Computed values

[HISS] Al on Ga's site with added F near the interface of amorphous SiO2 on amorphous InGaZnO4 (model 2), 2.3 Å into the amorphous InGaZnO4 from interface 1 (remark: one site in one model; the passivant doesn't stay bonded at the defect; not checked against measurements): ΔE of the passivation reaction with F2 molecules as reference, E_F = midgap of a-InGaZnO4 (ΔE < 0 exothermic) = -1.92 eV, energy change on passivation from HF, evolving 1/2 H2, with the Fermi level at midgap of amorphous InGaZnO4 (exothermic < 0) = 1.12 eV